compound	symmetry	case	functional	remark	result
Sn3N4	P31c	-	PBEsol	doubtful	m_h* (harmonic average over directions) 1.450 m0
Zr2GeSiO8	I-4	-3% strain along the [100] axis, no transverse cell relaxation	LDA	-	m_h* (harmonic average over directions) 1.293 m0; uniaxial tensile stress (negative in compression) -13.98 GPa
HfZrGe2O8	I-4	+0.75% biaxial strain in the (100) plane	PBEsol	doubtful	m_h* (harmonic average over directions) 1.331 m0
InYSc2N4	Pmm2	-	PBE	-	m_h* (harmonic average over directions) 0.380 m0
defect chalcopyrite HgGa2S4	I-4	+1% axial strain in the [001] direction	PBE	-	m_h* (harmonic average over directions) 0.430 m0; strain energy 0.211 meV/atom; uniaxial tensile stress (negative in compression) 0.322 GPa
InSc3Al2N6	P3m1	-	PBEsol	-	m_h* (harmonic average over directions) 0.887 m0
BaPI	Cc	-	GLLB-SC	-	m_h* (harmonic average over directions) 1.584 m0
Ga4P3As	Cm	-1.5% axial strain in the [010] direction	PBEsol	-	m_h* (harmonic average over directions) 0.165 m0
antifluorite K2PtBr6	-	-	PBE	doubtful	m_h* (harmonic average over directions) 1.195 m0
Sr2Cl2BrI	R3m	+1.2% (0001) biaxial strain	PBE	-	m_h* (harmonic average over directions) 1.624 m0; strain energy 0.619 meV/atom; mean in-plane stress (negative in compression) 0.251 GPa
Cs2AgYCl6	Fm-3m	+3% axial strain in the [001] direction	PBEsol	-	m_h* (harmonic average over directions) 0.807 m0; strain energy 2.062 meV/atom; uniaxial tensile stress (negative in compression) 0.767 GPa
ZrHf3O8	Cm	-	LDA	doubtful	m_h* (harmonic average over directions) 1.104 m0
Cs4BaBr6	R-3c	-	r2SCAN	doubtful	m_h* (harmonic average over directions) 2.409 m0
ScAgTe2	R3m	-	PBE	-	m_h* (harmonic average over directions) 0.239 m0
alpha-Si3N4	-	-1% (11-20) biaxial strain	r2SCAN	-	m_h* (harmonic average over directions) 1.347 m0
SrBiO2I	Cmcm	-1.5% axial strain in the [100] direction	r2SCAN	-	m_h* (harmonic average over directions) 1.544 m0
GaAl2B2As5	Imm2	-2% axial strain in the [100] direction	PBEsol	doubtful: the gap is so narrow that the bands may be inverted	m_h* (harmonic average over directions) 0.229 m0
Al2NP	P-6m2	-	rVV10	-	m_h* (harmonic average over directions) 1.388 m0
SnGeSi2O8	Pm	+2.4% axial strain in the [001] direction	r2SCAN	-	m_h* (harmonic average over directions) 1.505 m0; strain energy 3.880 meV/atom; uniaxial tensile stress (negative in compression) 5.893 GPa
MgCdInGa3O8	R3m	-	LDA	doubtful	m_h* (harmonic average over directions) 3.359 m0
Zn2InAl3O8	Cm	-	PBE+D3(BJ)	doubtful	m_h* (harmonic average over directions) 2.079 m0
MgZnSnSe4	Ama2	-	PBEsol	-	m_h* (harmonic average over directions) 0.371 m0; total energy with respect to the I-4-ordered phase 4.549 meV/atom
cubic BaTiO3	Pm-3m	-	PBE	doubtful	m_h* (harmonic average over directions) 1.179 m0
NaNbN2	R-3m	-	r2SCAN	doubtful	m_h* (harmonic average over directions) 0.341 m0